alpha-Al2O3, F–Mg defect pair (F_O–Mg_Al), charge +1, spin 1/2, about C1 symmetry, nucleus: Al with 6 O at 1.82 to 2.08 Å, 2.08 Å from the atom with the most spin | HSE (remark: HSE06, which gave the structure, may spread the hole too far) | ²⁷Al quadrupolar coupling constant 4.00 MHz | EFG asymmetry parameter η 0.68 | N↑ − N↓ in the atom's Voronoi cell -0.005 electrons | PAW-sphere s spin population of the atom -0.001 electrons | PAW-sphere p spin population of the atom -0.002 electrons | Nd↑ − Nd↓ in the atom's PAW sphere -0.001 electrons
wurtzite AlN in P63mc, Ca on Al's site next to Ge on Al's site, charge +1, spin 1/2, about C1 symmetry, nucleus: Al with 4 N at 1.86 to 1.90 Å, 1.9 Å from the atom with the most spin, the lower in isotropic coupling's size of 2 such | r2SCAN on HSE06 geometries | ²⁷Al quadrupolar coupling constant 5.74 MHz | N↑ − N↓ in the atom's Voronoi cell -0.006 electrons